Simulation summary

Crystal & Symmetry & Functional & Calculated bandgap energy [eV] \\
\hline
BiSe$_{2}$ & C2/m & HSE06 hybrid DFT & 1.17 \\